Simulation summary

## BiCa3P (Pm-3m)
r2SCAN+rVV10 results
formation energy from the elements: -1.14 eV atom⁻¹